Computed values

formula  case  theory  remark  ETS − E(separately adsorbed products) [eV]  energy of the activated complex relative to the reactant in the gas phase [eV]
BI3* dissociation to BI2* + I* on B/Mo(110) with 23.2 B atoms/nm²  cell cross-section 1.12 nm^2  r2SCAN+rVV10//rev-vdW-DF2  the same calculation in rev-vdW-DF2 missed its lab check on clean surfaces' barriers  0.78  -1.64